Computed values

RPBE//rev-vdW-DF2 gives the SiH3CH3* → SiH2CH3* + H* step on Ni/Si-terminated NiSi(111) carrying 1.9 preadsorbed acetylacetonate (acac) ligands per nm² (1.54 nm² cell, acac: acetylacetonate) an activation energy of the reverse reaction from the separately adsorbed products of 1.26 eV and an apparent activation energy relative to the gas-phase reactant of 0.71 eV. optB88-vdW//rev-vdW-DF2 predicts that the reaction SiH4* + Cl* → SiH3* + HCl* on Mo(321) precovered with 7.2 Cl per nm² (1.11 nm² cell) (remark: the same calculation in rev-vdW-DF2 missed its lab check on clean surfaces' barriers; the barrier may be far too high, as the path may not begin at the reactant's lowest pose; the layer rearranges into a higher form than its reference, and a lower one may exist; the path's real top is probably higher; a lower path, on which other bonds change too, may exist; only an estimate, as no saddle converged) has an activation energy of the reverse reaction from the separately adsorbed products of 2.65 eV. optB88-vdW//rev-vdW-DF2 predicts that the reaction SiH2Cl2* → SiH2Cl* + Cl* on Si-terminated NbSi2(10-12) precovered with 7.8 CH3O per nm² (1.53 nm² cell) (remark: the same calculation in rev-vdW-DF2 missed its lab check on clean surfaces' barriers; the surface itself rearranges; the layer rearranges into a higher form than its reference, and a lower one may exist; only an estimate, as no saddle converged; further bonds break past the saddle) has an activation energy of the reverse reaction from the separately adsorbed products of 1.23 eV and an apparent activation energy relative to the gas-phase reactant of 1.34 eV. optB88-vdW//rev-vdW-DF2 gives the reaction Si2H6* → 2 SiH3* on Ni-terminated δ-Ni2Si(100) (axes b < a < c) precovered with 2.9 CH2CHCH2 per nm² (surface cell area 1.05 nm²) (remark: the same calculation in rev-vdW-DF2 missed its lab check on clean surfaces' barriers; the layer rearranges into a higher form than its reference, and a lower one may exist; only an estimate, as no saddle converged) an activation energy of the reverse reaction from the separately adsorbed products of 1.38 eV and an apparent activation energy relative to the gas-phase reactant of -0.78 eV. RPBE//rev-vdW-DF2 gives dissociation of adsorbed Si3H8 into SiH3SiHSiH3* and H* on Si-terminated Mo3Si(110) bearing 3.7 PF3 per nm² (surface cell area 1.35 nm²) (remark: the layer rearranges into a higher form than its reference, and a lower one may exist; the barrier may be too high, as the path starts above the reactants' lowest state) an activation energy of the reverse reaction from the separately adsorbed products of 1.19 eV. rev-vdW-DF2 gives the reaction SiH4* + Cl* → SiH3* + HCl* on Ir(111) precovered with 7.8 Cl per nm² (surface cell area 1.03 nm²) (remark: this method missed its lab check on clean surfaces' barriers; a bond is so stretched that an adsorbate may be little more than its pieces; the layer rearranges into a higher form than its reference, and a lower one may exist; an adsorbed state may be short-lived; the search may have missed a lower arrangement of the layer; only an estimate, as no saddle converged; the top lies below the separated reactants or products) an activation energy of the reverse reaction from the separately adsorbed products of 0.67 eV. optB88-vdW//rev-vdW-DF2 gives the surface reaction SiH2I2_ad → SiHI2_ad + H_ad on Si-terminated MoSi2(112) (tetragonal phase) in the presence of 5.6 coadsorbed I per nm² (surface cell area 1.24 nm²) (remark: the same calculation in rev-vdW-DF2 missed its lab check on clean surfaces' barriers; the surface itself rearranges; the layer rearranges into a higher form than its reference, and a lower one may exist; the barrier may be far too high, as the path may not begin at the reactant's lowest pose; the search may have missed a lower arrangement of the layer) an activation energy of the reverse reaction from the separately adsorbed products of 1.28 eV.